Within HSE06, the (11-20) YAl3N4 surface (P3m1) (4.9 Å film) is found to have a calculated VBM–CBM gap of 2.6 eV.